Calculations on Rb2CaF4 in I4/mmm with diffusion Monte Carlo on cohesion (with LDA's fixed nodes) yield a DMC cohesive energy of 4.44 eV per atom.
With diffusion Monte Carlo on cohesion (with LDA's fixed nodes), we obtain for Si2C6H18S in C2/c a DMC cohesive energy of 4.01 eV per atom.
Calculations on Ca2N8Si5 in Cc with diffusion Monte Carlo on cohesion (with LDA's fixed nodes) yield a DMC cohesive energy of 5.79 eV per atom.
With diffusion Monte Carlo on cohesion (with LDA's fixed nodes), we obtain for I8Rb2Sr3 in C2/m a DMC cohesive energy of 3.24 eV per atom.